First-principles data

compound	space group	functional	result
PtIn2Te5	P-3	r²SCAN+rVV10	density 6.59 g/cm³; energy above competing phases 54 meV/atom; cohesive energy 3.36 eV/atom; states at Fermi level 0.11 per eV per atom
SbAs	C2/m	r²SCAN+rVV10	shear modulus 17 GPa; Young's modulus 42 GPa